{"formula": "PbCdF6", "sg": "R-3", "case": "on the lattice of MgPbF6", "xc": "QSGW", "computed band-gap energy [eV]": 7.4}